ZrSSe (P2/m), 2D sheet, 3 layers by rVV10 -> electron effective mass 0.40 m_e
GaInAl2Se2S2 (Cm) by rev-vdW-DF2 (remark: doubtful) -> electron effective mass 0.52 m_e